At the PBEsol level, Ni4Nb (space group I4/m, No. 87) shows a lattice constant a of 5.729 Å, a lattice constant c of 3.539 Å, a density of 9.367 g/cm³ and a mean distance to the nearest neighbour of 2.492 Å.

According to PET-OMat-S+D3(BJ) (machine-learned potential), PbSi3Ge4 (space group Amm2, No. 38) ([001]–[010] shear strain: +2.25%) has an energy relative to the unstrained cell of 1.742 meV/atom and a shear stress of 1.045 GPa.

At the GLLB-SC level, ordered Ge1.5Si1.5N4 (space group C2, No. 5) (uniaxial [100] strain of -0.5%) (remark: doubtful) shows a hole mass (harmonic mean over directions) of 1.375 m_e.

At the HSEsol level, NbFePb2O6 (space group Pmm2, No. 25) (magnetic moments reversed on every other (001) plane) shows a largest spin moment on one atom of 4.181 μB. As measured, PbFe0.5Nb0.5O3 (alloy, rhombohedral perovskite, R3) has an ordered moment of 0.8 μB (polycrystal, for Fe, 77 K, neutron diffraction).

According to SevenNet-l3i5 (machine-learned potential), ordered Hf0.2Zr0.8O2 (space group R-3m, No. 166) (P = 3 GPa) has a volume of 11.1 Å³ per atom.

According to rev-vdW-DF2, HgZnTe2 (space group R3m) (+3% shear strain between [1-100] and [0001]) (remark: doubtful: the gap is so narrow that the bands may be crossed or inverted) has a computed band gap of 0.02 eV.

According to PET-OMat-S (machine-learned potential), CaMgAgN (space group F-43m) has a volume of 17.8 Å³ per atom.

At the HSEsol level, zinc-blende Si0.5Ge0.5 (space group F-43m, No. 216) shows a computed smallest direct gap of 2.456 eV.